Computed values

* ZrPd₆Au₂ intermetallic (space group #12), neutral missing Pd atom (next to 4 Au, 5 Pd and 3 Zr), vs. pure elements, 36 atoms/cell: DFT (r2SCAN) formation energy 1.55 eV